Computed values

Task: estimate the RPBE result for interstitial H at the (112)[1-10] symmetric tilt grain boundary in C11b MoSi2 (number of solute atoms per unit GB area = 1.22 nm⁻²) (remark: not checked against measurements).
Answer: lowest segregation energy relative to the same kind of site in bulk MoSi2 (negative if bound) -0.90 eV